DFT results

| Formula | Symmetry | System | Functional | Remark | Result |
|---|---|---|---|---|---|
| AgAl5 | P-3m1 | - | DFT-PBEsol | - | average DOS within approximately ±0.2 eV of the Fermi level 0.400 states/eV per atom |
| BaCdOPo | P6_3mc | (11-20) face, 11.1-Å-thick slab | hybrid DFT (HSE06) | - | average nearest-neighbor distance 2.380 angstrom; slab thickness d between the centres of the outermost atoms 10.14 angstrom; shortest interatomic contact 2.080 angstrom |
| AlCu3S4 | I-42m | point defect V_Cu (q = 0) (site 2 of 2), supercell of 40 atoms | DFT (r2SCAN) | - | avg. 1NN radial relaxation around the defect (+ outward, − inward) -0.009 angstrom; displacement d_max of the most displaced host atom 0.050 angstrom |
| Ag12Au2In5 | - | (100) slab, slab thickness of about 13 Å, indexed in the ordered cell, In atoms nearest the surface replaced with Pd | DFT-PBEsol | - | average nearest-neighbor distance 2.758 angstrom; out-of-plane distance between the outermost atoms 11.86 angstrom; first-neighbor distance from a substitutional site to the film's host atoms 2.634 angstrom |
| Al4Mo | I4/m | (001) face, 10.5-Å-thick slab | DFT (r2SCAN) | - | surface formation energy 1.90 J m⁻² |
| Au2MgY | Fm-3m | point defect Ni_Au, 1/16 substitution | OFR2 | doubtful: it includes the strain energy of another functional's geometry | substitution energy E_sub 1.26 eV |
| GaHf4N2Zn | P-6m2 | point defect Hg_Zn, 1/4 substitution | hybrid DFT (HSE06) | - | substitution energy E_sub -0.18 eV |
| SrSnF6 | P312 | neutral Li interstitial, 24-atom cell, from the pure elements | optB86b-vdW | doubtful: it includes the strain energy of another functional's geometry | ΔEf -1.78 eV |
| As4GeHg2Sn | I-4 | - | DFT (r2SCAN) | - | lattice parameter a 6.058 angstrom; unit-cell parameter c 11.73 angstrom |
| AgCa4Pd3 | Pmm2 | - | DFT-PBEsol | - | calculated bandgap 0.00 eV |
| IrTa | Pmma | - | DFT (LDA) | - | average DOS within approximately ±0.4 eV of the Fermi level 0.780 states/eV per atom |
| BrHSTl2 | P2_1/m | (100) face, 6.0-Å-thick slab | DFT (r2SCAN) | - | calculated Eg (direct) 2.643 eV |
| Al2B5N7 | Cm | point defect V_B (q = 0) (site 2 of 3), supercell of 42 atoms | r²SCAN+rVV10 | - | net magnetic moment of the simulation cell (spin only) 1 μ_B; maximum atom-resolved spin moment 0.562 μ_B |
| Si2GeSn | Fmm2 | (010) surface, 14.5 Å film, hydrogen-capped | r²SCAN+rVV10 | - | calculated Eg (direct) 0.691 eV |
| Mo4Si3Ta | C2/c | point defect V_Ta (q = 0), supercell of 32 atoms | mBEEF | - | average DOS within approximately ±0.4 eV of the Fermi level 0.593 states/eV per atom |
| Cl2NbSe2 | P-1 | freestanding sheet, thickness 1 layer | r²SCAN+D3(BJ) | - | electron affinity 4.12 eV |